{"formula": "amorphous SiO2 with 4.1 OH per nm²", "case": "reaction [C2H3O2]* + Ta(NMe2)5 → NMe2* + [C2H3O2]Ta(NMe2)4 (Ta(NMe2)5 = pentakis(dimethylamido)tantalum) at a full inhibitor layer of acetic acid (bound by AcOH + OH* → C2H3O2* + H2O; 3.4 per nm²), 1.45 nm² cell, gas at 10 Pa", "xc": "transition-state theory on rev-vdW-DF2//r²SCAN+rVV10", "remark": "not checked against measurements; from a constrained structure, not a true saddle; one patch of a glass that a learned potential made; the slab has a lower form; with estimated vibrations", "log10 of the net rate per site in s⁻¹, ignoring competing reactions (150 °C)": -27.0, "log10 of the net rate per site in s⁻¹, ignoring competing reactions (250 °C)": -22.8, "log10 of the net rate per site in s⁻¹, ignoring competing reactions (350 °C)": -19.9}